- an N vacancy in a stack of monoclinic ZrO2(010) between TiN(001) electrodes with 5.5 more O per nm², in the electrode's outer plane at interface 1, at a site bonded to 5 Ti, 9.2×10¹³ per cm²: GGA-PBEsol (remark: one site in one model; the defect moves or rebonds away from this site; includes a wider rearrangement of the stack; not checked against measurements) E^f at E_F of the metal electrode, vs. N₂ molecules -0.92 eV
- an O vacancy in a stack of amorphous HfO2 between TiN(001) electrodes with 5.2 more O per nm², 6.1 Å from the electrode's outer plane at interface 1, in the amorphous HfO2, at a site bonded to 3 Hf, 8.6×10¹³ per cm²: HSE (remark: one site in one model; includes a wider rearrangement of the stack; a lone defect's would differ; not checked against measurements) E^f at E_F of the metal electrode, vs. O₂ molecules 3.38 eV, scavenging energy to move this site's O into the electrode (negative if favourable), on an inner site of the electrode's N, which is pushed towards the interface or into it 4.05 eV, segregation energy of this site's O to the nearer interface (negative = segregation favored) 1.83 eV
- O vacancy in an O-enriched stack of amorphous SiO₂ between Mo(110) electrodes, 1.8 extra O per nm², interface #2, 1.6 Å from the electrode's outermost atomic layer, first shell of 3 Mo and 1 Si, 8.9×10¹³/cm²: HSE (remark: one site in one model; only metastable here; includes a wider rearrangement of the stack; not checked against measurements) E^f at E_F of the metal electrode, vs. O₂ molecules 4.24 eV, O scavenging energy, site to electrode interstitial (negative if favorable) 3.62 eV
- interstitial H in a stack of orthorhombic Hf0.5Zr0.5O2 between TiN(111) electrodes with 5.6 more O per nm², 5.6 Å from the electrode's outer plane at interface 1, in the orthorhombic Hf0.5Zr0.5O2, 6.3×10¹³ per cm²: r²SCAN (remark: one site in one model; only one void was searched; not checked against measurements) E^f at E_F of the metal electrode, vs. H₂ molecules -0.06 eV
- C_O in the TiN(001)/a-SiO₂/TiN(001) stack with 1.7 excess O per nm², interface #1, 2.7 Å from the electrode's outermost atomic layer, first shell of 2 Si and 1 Ti, 8.6×10¹³/cm²: GGA-PBEsol (remark: one site in one model; the defect moves or rebonds away from this site; includes another atom's leaving its site; not checked against measurements) formation energy at the electrode Fermi level, referenced to graphite and molecular O₂ 6.29 eV
- La_Hf substitutional defect in the Ti₃AlC(001)/m-HfO₂(001)/Ti₃AlC(001) heterostructure, in the m-HfO₂ dielectric, 8.3 Å from the terminating plane of the electrode at interface 2, first shell of 7 O, density per area 7.5×10¹³ cm⁻²: LAK (remark: one site in one model; far spins add noise; not checked against measurements) defect formation energy at the Fermi energy of the electrode relative to double-hcp lanthanum and hcp hafnium 0.60 eV
- La occupying one Mo lattice site in an a-Al₂O₃ stack with Mo(110) top and bottom electrodes and excess O at an areal density of 6.2 nm⁻², topmost electrode plane facing the oxide at interface 1, 6 Mo + 3 O ligands, N_s = 8.9×10¹³ cm⁻²: HSE (remark: one site in one model; a hybrid's energy for a metal is a doubtful reference; not checked against measurements) formation energy at the electrode's Fermi level (against double hcp La and bcc Mo) -1.78 eV
- O interstitial in a stack of amorphous HfO₂ between two TaN(001) electrodes, interface #1, 2.1 Å from the electrode's outermost atomic layer, 8.0×10¹³/cm²: HSE (remark: one site in one model; not checked against measurements) E^f at E_F of the metal electrode, vs. O₂ molecules -5.04 eV
- interstitial O in a stack of amorphous HfO2 between W(110) electrodes, 1.2 Å from the electrode's outer plane at interface 1, 8.8×10¹³ per cm²: GGA-PBEsol (remark: one site in one model; includes a wider rearrangement of the stack; not checked against measurements) E^f at E_F of the metal electrode, vs. O₂ molecules -4.51 eV
- interstitial N in a stack of monoclinic HfO2(010) between Mo(110) electrodes with 5.6 more O per nm², interface #1, 1.2 Å from the electrode's outermost atomic layer, 9.4×10¹³/cm²: GGA-PBEsol (remark: one site in one model; includes another atom's leaving its site; not checked against measurements) E^f at E_F of the metal electrode, vs. N₂ molecules -1.98 eV
- interstitial H in a stack of orthorhombic Hf0.5Zr0.5O2 between W(001) electrodes with 6.0 more O per nm², interface #2, 0.9 Å from the electrode's outermost atomic layer, 7.5×10¹³/cm²: r²SCAN (remark: one site in one model; not checked against measurements) E^f at E_F of the metal electrode, vs. H₂ molecules -0.18 eV
- Cl_O substitutional defect in the TaC(001)/m-HfO₂(001)/TaC(001) heterostructure, interface #1, 2.3 Å from the electrode's outermost atomic layer, first shell of 2 Hf and 1 Ta, 7.5×10¹³/cm²: LAK (remark: one site in one model; not checked against measurements) defect formation energy for electrons exchanged with the electrode Fermi level, with respect to Cl₂ and O₂ molecules 3.72 eV